DFT results

* K₂Ge₄O₇ in P3̄m1, trigonal: DFT (r2SCAN) calculated least direct gap 3.87 eV
* Sc₁₂Co₆In in Im3̄, cubic: DFT (r2SCAN) elastic constant (C11) 128 GPa, elastic constant (C12) 48.0 GPa, elastic constant (C44) 42.5 GPa
* Sr2Pt3Sn in R-3m: DFT (r2SCAN) plasma frequency 5.07 eV, rms Fermi velocity 6.44 ×10⁵ m/s, resistivity times mean free path 13.3 ×10⁻¹⁶ Ω m², lowest plasma frequency 4.10 eV, highest plasma frequency 6.59 eV, resistivity times mean free path along best axis 8.55 ×10⁻¹⁶ Ω m²
* Sc₈IrGa₂ in C2/m, monoclinic: DFT (r2SCAN) elastic constant (C44) 51.6 GPa, elastic constant (C55) 29.4 GPa, elastic constant (C66) 50.7 GPa, elastic constant (C15) -6.7 GPa, elastic constant (C25) 0.4 GPa, elastic constant (C35) 7.3 GPa
* Na₂Ca₃HfO₆ in C2/m, monoclinic: DFT (r2SCAN) electron mass (along [101]) 0.55 m_e, electron mass (along b) 0.67 m_e, electron mass (at 3° from [10−1]) 1.4 m_e
* In₁₆Sn₁₂Bi in Cm, monoclinic, 119Sn Mössbauer effect: DFT (r2SCAN) mean isomer shift against CaSnO3 or SnO2 2.58 mm/s
* BaSb2Te4 in Cmcm: r2SCAN+rVV10 shifted to the HSE06 gap refractive index at 589 nm (along a) 4.05, refractive index at 589 nm (along b) 4.29, refractive index at 589 nm (along c) 6.34
* LaIr₃Zn₂ in P6/mmm, hexagonal: DFT (r2SCAN) energy of formation -0.52 eV/atom
* K₂CeCdO₄ in P2/m, monoclinic: DFT (r2SCAN) hole mass (along b) 1.4 m_e, hole mass (at 7° from the normal to the bc plane) 3.0 m_e, hole mass (at 7° from c) 9.5 m_e
* Np(PO₄)Cl in C2/m, monoclinic: DFT (r2SCAN) volume 15.0 Å³/atom
* Cu2AgZn3 in P4/mmm: DFT (r2SCAN) states at the Fermi level 0.25 per eV per atom
* Rb2(OH)Br in P21/m: r2SCAN+rVV10 gap slope with pressure 141 meV/GPa, calculated gap slope with log volume -2.55 eV, calculated least direct gap slope with log volume -2.57 eV, hydrostatic bulk modulus 18.1 GPa
* Ba5Pd2Au in I4/mcm: DFT (r2SCAN) reflectance (450 nm) 38 %, reflectance (550 nm) 55 %, reflectance (633 nm) 59 %, reflectance (650 nm) 59 %
* ZnInCl₅ in C2/c, monoclinic: r2SCAN+rVV10 nearest neighbours (Zn–Cl) 2.24 Å, nearest neighbours (In–Cl) 2.50 Å
* CaP₃ in P1̄, triclinic: DFT (r2SCAN) shear modulus 32.5 GPa, Young's modulus 81.4 GPa, Poisson ratio 0.25, density 2.72 g/cm³, hydrostatic bulk modulus 53.5 GPa, universal anisotropy index 2.9
* Rh₆Al₅Si in Immm, orthorhombic: DFT (r2SCAN) unscreened plasma energy of free electrons 5.12 eV, least unscreened plasma energy over polarisations 4.27 eV, lowest plasmon 20.34 eV, plasmonic quality −ε1/ε2 at 633 nm 0.00, sunlight absorbed by an opaque piece 46 %, daylight through a 10 nm film 38 %
* Au₆Ga₂Al in C2/m, monoclinic: DFT (r2SCAN) colour CIELAB (L*) 89, colour CIELAB (a*) 0.00, colour CIELAB (b*) 4, colour CIELAB (C*) 4
* PuH₂CP₂O₆ in C2/m, monoclinic: DFT (r2SCAN) magnetisation 0.33 T
* CuPS in Pnma, orthorhombic: DFT (r2SCAN) nearest neighbours (P–S) 2.12 Å, nearest neighbours (Cu–P) 2.20 Å
* BaPtGa6 in P4/mmm: DFT (r2SCAN) energy of formation -0.57 eV/atom
* Sc₂MoPt₉ in P4/mmm, tetragonal: DFT (r2SCAN) mean Bader charge (Sc) 1.72 e, mean Bader charge (Mo) 1.28 e, mean Bader charge (Pt) -0.53 e
* TiNi2Cu2 in Immm: DFT (r2SCAN) quadrupole coupling size (Ni) 20.2 MHz, highest NQR line (Ni) 10.1 MHz, field gradient Vzz (Cu) 0.95 ×10²¹ V/m², field gradient's asymmetry (Cu) 0.11, quadrupole coupling size (Cu) 5.06 MHz, highest NQR line (Cu) 2.54 MHz
* Ta₃Nb₆Pt in P2₁/m, monoclinic: DFT (r2SCAN) electrons per atom (filled shells, Ta 5d) 3.9, band centre from the Fermi level (filled shells, Ta 5d) -1.73 eV, electrons per atom (filled shells, Nb 4d) 4.3, band centre from the Fermi level (filled shells, Nb 4d) -1.85 eV, electrons per atom (filled shells, Pt 5d) 8.7, band centre from the Fermi level (filled shells, Pt 5d) -4.24 eV
* K₃Mo₄O₁₃F·3H₂O in P1̄, triclinic: r2SCAN shifted to the HSE06 gap refractive index at 589 nm (at 30° from c) 1.90, refractive index at 589 nm (at 59° from b) 1.93, refractive index at 589 nm (at 31° from b) 1.95
* SbOF₃ in Immm, orthorhombic: r2SCAN+rVV10 mean Bader charge (Sb) 3.37 e, mean Bader charge (O) -1.26 e, mean Bader charge (F) -0.70 e
* RhAu2In2Bi2 in C2/m: DFT (r2SCAN) interband ε2 (3 eV) 13, interband ε2 (5 eV) 4.7
* Na₃CeNp₂N₆ in C2/m, monoclinic: DFT (r2SCAN) states at the Fermi level per eV per atom of its element (Ce 5d) 0.012, states at the Fermi level per eV per atom of its element (Ce 4f) 0.046, states at the Fermi level per eV per atom of its element (Np 6d) 0.030, states at the Fermi level per eV per atom of its element (Np 5f) 0.39, states at the Fermi level per eV per atom of its element (N 2p) 0.018
* AuGaGe in P6₃mc, hexagonal: DFT (r2SCAN) energy of formation -0.05 eV/atom
* CaNiRuB₂ in I4̄m2, tetragonal: DFT (r2SCAN) energy of formation -0.46 eV/atom
* Lu₅Y₁₁O₂₄ in P1, triclinic: hybrid DFT (HSE06) calculated least direct gap 5.59 eV, calculated band gap with spin-orbit coupling 5.56 eV, calculated least direct gap with spin-orbit coupling 5.57 eV
* Bi14WO24 in P1: r2SCAN shifted to the HSE06 gap + spin-orbit coupling refractive index at 589 nm (at 15° from b) 2.41, refractive index at 589 nm (at 4° from a) 2.42, refractive index at 589 nm (at 24° from c) 2.43
* Pd₈Ge₂Bi in C2/m, monoclinic: DFT (r2SCAN) field gradient Vzz (Ge) -2.93 ×10²¹ V/m², field gradient's asymmetry (Ge) 0.78, quadrupole coupling size (Ge) 13.9 MHz, highest NQR line (Ge) 2.20 MHz, field gradient Vzz (Bi) -32.1 ×10²¹ V/m², field gradient's asymmetry (Bi) 0.43